DFT results

compound	symmetry	method	result
BaMg6Sn2	P4/mmm	r²SCAN	states at the Fermi level per eV per atom of its element (Ba 5d) 0.31; states at the Fermi level per eV per atom of its element (Sn 5s) 0.033; states at the Fermi level per eV per atom of its element (Sn 5p) 0.30
LaMgGa2	Pnma	r²SCAN	mean Bader charge (La) 1.42 e; mean Bader charge (Mg) 1.39 e; mean Bader charge (Ga) -1.41 e
Sr4BiAsI2	P2/m	r2SCAN+rVV10	electron density of states mass 0.84 m_e; effective density of conduction states at 300 K 1.9e+19 per cm³; distance to the next conduction band 0.00 eV; hole mass 0.85 m_e; hole density of states mass 1.7 m_e; effective density of valence states at 300 K 5.5e+19 per cm³
La2W3O12	C2/c	r²SCAN	distance to the next valence band 0.00 eV
Cs3PuO4(OH)2·3H2O	C2/c	r2SCAN shifted to the HSE06 gap	onset of direct absorption at 1 per μm 4.14 eV; calculated onset above band gap 0.31 eV; onset of direct absorption at 10 per μm 4.21 eV; direct absorption at 589 nm 0.00 per μm; efficiency of an ideal solar cell 0.5 μm thick by direct absorption 0.0 %
CdH2P2O7	C2/c	r²SCAN	bulk modulus 58 GPa
ScCoSi3	Cmmm	r²SCAN	states at the Fermi level per eV per atom of its element (Sc 3d) 0.61; states at the Fermi level per eV per atom of its element (Co 3d) 0.73; states at the Fermi level per eV per atom of its element (Si 3p) 0.19
La2YMgN	P4/mmm	r2SCAN+rVV10	absorption of a small sphere in water (400 to 700 nm) 25 μm²/μm³; absorption of a small sphere in water (700 to 1350 nm) 7.6 μm²/μm³